Simulation summary

formula & space group & system & theory & remark & Voronoi spin population of the atom [electrons] \\
\hline
diamond cubic Si & Fd-3m & N on Si's site next to Pt on Si's site, charge 0, spin 1/2, about C1 symmetry, nucleus: Si with 4 Si at 2.35 to 2.37 Å, 3.83 Å from the atom with the most spin & r²SCAN on HSE06 geometries & this charge is never the stable one & 0.043 \\